First-principles data

Q: What does CAM-B3LYP give for BaSr2MgSi2O8 (No. 164)?
A: The V/N is 13.2 Å3/atom.

Task: estimate the r2SCAN+rVV10 result for WVSe3Te (No. 156).
Answer: magnetic moment per atom 0.17 Bohr magnetons per atom